At the RPBE on r2SCAN geometries level, vacancy-mediated palladium diffusion in dinickel silicide (Ni2Si) (Pnma, No. 62) (on Ni's site, paired with a vacancy of Ni, axes b < a < c) (remark: not checked against measurements; activation energies built on it missed their lab check) shows an activation energy for migration in the [010] direction of 1.23 eV, an in-plane (100) migration barrier, upper bound of 1.31 eV, an upper-bound activation energy for migration in three dimensions of 1.44 eV and an E_saddle,max (solute hops) − E_min (solute–vacancy pair) of 0.76 eV. At the r2SCAN meta-GGA level, Na migration by the interstitial mechanism in HfC (Fm-3m) (remark: not checked against measurements) shows a migration barrier in all three dimensions of 1.18 eV and a formation energy of the highest transition state for Na migration, referenced to bulk Na of 9.87 eV.